{"compound": "hexagonal Cr3GaC2", "space_group": "P63/mmc", "system": "-0.5% strain applied along the [11-20] axis", "method": "HSE06", "net spin moment [μ_B/atom]": 1.01}